Calculated properties

compound & symmetry & system & method & result \\
\hline
orthorhombic IrNi & Pmmm, No. 47 & 3 + 3 superlattice & PBEsol & density of states within about 0.4 eV of the Fermi level 1.438 states/eV per atom; spin polarisation near the Fermi level -17.16 %; largest spin moment on one atom 0.392 μB \\
trigonal NiCoAsP & P3m1, No. 156 & 1 + 1 superlattice & PBE & density of states within about 0.4 eV of the Fermi level 0.635 states/eV per atom; highest zone-centre vibration of the computed cell 302.5 cm⁻¹ \\
orthorhombic ReWP2 & Pmm2, No. 25 & - & r2SCAN & density of states within about 0.4 eV of the Fermi level 0.403 states/eV per atom \\
PdIr & P-6m2 & 1 + 1 superlattice & MS2 & density of states within about 0.4 eV of the Fermi level 1.629 states/eV per atom \\